PBEsol+DMFT run on K2MoOCl5 (potassium pentachlorooxomolybdate(V)) [I4mm, tetragonal], -3% uniaxial strain along [100], other dimensions held finished: largest lasting moment of a d shell in the paramagnet = 0.927 μB, largest instantaneous moment of a d shell = 1.738 μB
PBEsol+DMFT run on PdSi (palladium monosilicide) [Pm-3m, cubic] finished: largest lasting moment of a d shell in the paramagnet = 0.000 μB, largest instantaneous moment of a d shell = 0.748 μB, mass enhancement of the quasiparticles = 1.010